First-principles data

At the r2SCAN + spin-orbit coupling level, BaMnGe2Cl8 (P-1) shows a MAE density of 0.0066 MJ/m³ and a magnetic anisotropy ΔE of 0.013 meV per magnetic atom. According to r2SCAN + spin-orbit coupling, TaFe2Pd9 (P4/mmm) has a MAE density of 0.087 MJ/m³ and a magnetic anisotropy ΔE of 0.048 meV per magnetic atom. At the r2SCAN + spin-orbit coupling level, FeNiAu2 (P4mm) shows a MAE density of -0.79 MJ/m³ and a magnetic anisotropy ΔE of -0.14 meV per magnetic atom. According to r2SCAN + spin-orbit coupling, Mn6Co5Zn (Cmmm) has a MAE density of 0.16 MJ/m³, a magnetic anisotropy ΔE of 0.013 meV per magnetic atom, a magnetocrystalline anisotropy field μ₀H_A of 0.19 T, a hardness parameter κ of 0.21 and an upper bound on (BH)_max of 292 kJ/m³. According to r2SCAN + spin-orbit coupling, CaTiIrO6 (P-31c) has a MAE density of 9.24 MJ/m³ and a magnetic anisotropy ΔE of 6.6 meV per magnetic atom. At the r2SCAN + spin-orbit coupling level, Fe2Pd3Ag (P4/mmm) shows a MAE density of -0.50 MJ/m³ and a magnetic anisotropy ΔE of -0.14 meV per magnetic atom. At the r2SCAN + spin-orbit coupling level, FeRhCu2 (I-4m2) shows a MAE density of 0.049 MJ/m³ and a magnetic anisotropy ΔE of 0.015 meV per magnetic atom. At the r2SCAN + spin-orbit coupling level, CrCoNi (Imm2) shows a MAE density of 0.34 MJ/m³ and a magnetic anisotropy ΔE of 0.036 meV per magnetic atom. According to r2SCAN + spin-orbit coupling, Sr3CaRu2O9 (P21/c) has a MAE density of 0.29 MJ/m³. At the r2SCAN + spin-orbit coupling level, MnCo2 (I4/mmm) shows a MAE density of -0.72 MJ/m³ and a magnetic anisotropy ΔE of -0.053 meV per magnetic atom. At the r2SCAN + spin-orbit coupling level, BaSn2VF8 (P-1) shows a MAE density of 0.020 MJ/m³ and a magnetic anisotropy ΔE of 0.025 meV per magnetic atom. At the r2SCAN + spin-orbit coupling level, Ti2CrRh5 (Pbam) shows a MAE density of 0.098 MJ/m³, a magnetic anisotropy ΔE of 0.069 meV per magnetic atom and a magnetocrystalline anisotropy field μ₀H_A of 0.86 T. According to r2SCAN + spin-orbit coupling, BiCrTe2 (R-3m) has a MAE density of -0.41 MJ/m³ and a magnetic anisotropy ΔE of -0.30 meV per magnetic atom. According to r2SCAN + spin-orbit coupling, Ni2RuRh (Cm) has a MAE density of 0.027 MJ/m³ and a magnetic anisotropy ΔE of 0.0040 meV per magnetic atom. According to r2SCAN + spin-orbit coupling, VNi9Cu2 (P4/mmm) has a MAE density of 0.050 MJ/m³ and a magnetic anisotropy ΔE of 0.010 meV per magnetic atom. According to r2SCAN + spin-orbit coupling, TaCo2Cu (P4/mmm) has a MAE density of 0.53 MJ/m³ and a magnetic anisotropy ΔE of 0.080 meV per magnetic atom.